Calculated properties

amorphous SiO2 with 4.1 OH per nm², band of the bend of CH bonded to two C and Ru (the 3rd highest in wavenumber of 3 such; 5 modes per cell) at the reacting site before the step O-H* + O-Ru(EtCp)* → (O)2Ru* + EtCpH (earlier: Ru(EtCp)(dmpd) binds at O-H and loses dmpd as Hdmpd; dmpd = 2,4-dimethylpentadienyl), 1.5 nm² cell; r²SCAN+rVV10 (remark: one small patch, and a learned potential made the glass); contrib. of named motion to band: 74 %
HfO2(-111) (monoclinic, hydroxylated, 2.3 terminal OH nm⁻² + 2.3 bridging OH nm⁻²), surface O atom (bonded to Hf, and to Si of the adsorbate; accepting an H bond from O; level with the adsorbate-free surface's top heavy atom) beside the adsorbed product of the step O-H* + SiH2(NEt2)2 → O-SiH2(NEt2)* + HNEt2, surface coverage 0.76 nm⁻²; r²SCAN ΔSCF on r²SCAN+rVV10 geometries (remark: its lab check passed, but had no case like this; the product may have lower forms); BE(O 1s) relative to E_vac of the surface prior to adsorption (single-line experimental calibration): 535.61 eV; ΔBE(O 1s) vs. the substrate peak: 0.41 eV; initial-state component of the O 1s binding energy shift with respect to the substrate line: -0.25 eV; relaxation contribution to the O 1s chemical shift with respect to the substrate peak: 0.66 eV
W on Hf's site beside a vacancy of S in free-standing monolayer 1T-HfS2; HSE06 hybrid DFT (remark: an unsure charge correction; a charge is only barely stable; such values missed their lab check); (-/2-) double acceptor level above the valence band: 2.70 eV; (-/2-) double acceptor level below the conduction band: -0.52 eV; (-1/-2) transition level referenced to vacuum: -4.36 eV
amorphous InGaZnO_x (In/Ga/Zn molar ratio 4/1/1), In atom (neighbours O at 2.14, 2.21, 2.21, 2.21, 2.28 and 2.29 Å; nearest metal Ga at 3.05 Å; 3.4 Å from the defect) at interstitial H (charge +1; as a hydroxyl; nearest metals Zn at 2.3 Å, Ga at 2.5 Å, In at 2.6 Å, In at 3.4 Å and In at 3.4 Å); LAK on r²SCAN geometries (remark: such values missed their lab check, which had only other elements; a learned potential made the glass; includes a lasting rearrangement of the glass); QCC C_Q for In-115: 199 MHz; EFG asymmetry parameter η: 0.81
BiSbTe3 in P2/m, monoclinic, magnesium-on-antimony substitution, ordered phase of the alloy; r²SCAN+rVV10 with HSE06 band edges + a hydrogenic model with r²SCAN's band mass (remark: an unsure finite-size correction; spin-orbit coupling matters here, and is left out; this method missed its lab check); (0/-) acceptor level above the valence band: 0.00 eV; (0/-) acceptor level below the conduction band: 0.60 eV
w-ZnO:Co with Co at 4.17% of cation sites, zero stress, single Zn46Co2O48 SQS, monodomain state; HSE06 hybrid DFT (remark: not checked against measurements); elastic constant C11: 213 GPa; elastic constant C12: 121 GPa; elastic constant C13: 105 GPa; elastic constant C33: 218 GPa; elastic constant C44: 43 GPa
pristine Ru(0001), band of the symmetric Ru-O stretch of O bonded to C and two Ru (mixed with the skeletal bend at Ru bonded to O and 9 Ru; one mode per cell) at the reacting site after the step OMe* → H2C=O* + H* (earlier: OMe is adsorbed alone), cell covering 1.0 square nanometres; DFT (PBEsol) (remark: not checked against measurements; the product may have lower forms); infrared intensity per cell for polarization perpendicular to the surface: 2.4 km/mol
clean nickel (111) surface, ordered monolayer of the phosphonic acid C8H19O3P (R-PO(OH)2 → RPO3H* + ½ H2, R = octyl), 3.85 molecules/nm², 1 per cell; rev-vdW-DF2; number of gauche defects in the tails: 0 per cell; average number of bonds to the surface: 2 per molecule; mean bond length between adsorbate O and surface Ni: 1.97 Å
gaseous Sn(C5H8NS2)(tBu)2Cl (C5H8NS2 has SMILES S=C([S-])N1CCCC1), from the P21/c structure with 8 formula units per primitive unit cell, ordered representation of a disordered crystal; rev-vdW-DF2; permanent dipole moment: 6.63 D; mean Sn–Cl bond distance: 2.476 Å; mean Sn–S bond distance: 2.679 Å; mean Sn–C bond distance: 2.231 Å
IrAl (CsCl prototype), Σ3 (111)[1-10] symmetric tilt grain boundary, W on Ir site, solute concentration at the boundary of 1 atom/0.62 nm²; RPBE (remark: not checked against measurements); solute binding energy at the most stable site relative to a substitutional site in bulk IrAl, negative if bound: 0.38 eV
zinc-blende BP in F-43m, Er on B's site; r²SCAN with HSE06 band edges; highest stable charge state: 1 e; lowest stable charge state: 0.00 e
H-transfer step from adsorbed CH2OH to the Ir(100) surface, CH2OH* → CHOH* + H*; harmonic transition-state theory on RPBE//rev-vdW-DF2 (remark: the saddle is mainly another motion than the bond's breaking); log₁₀ of the forward rate constant k_f (s⁻¹) at 200 °C: 11.4; log₁₀ of the forward rate constant k_f (s⁻¹) at 300 °C: 11.8; log₁₀ of the forward rate constant k_f (s⁻¹) at 400 °C: 12.0; common logarithm of the rate constant of the back reaction in s⁻¹ per site, at 300 °C and unit coverages: 5.5